r²SCAN gives Mg2Rh3Ge2 (R3m) (remark: metallic, and in good metals electrons carry most of the heat) a ratio of bulk modulus to shear modulus of 2.49, a longitudinal wave velocity of 5.25 km/s, a transverse acoustic velocity of 2.69 km/s, a mean sound velocity v_m of 3.01 km/s, a θ_D of 360 K and a κ_ph,min of 0.95 W/m·K.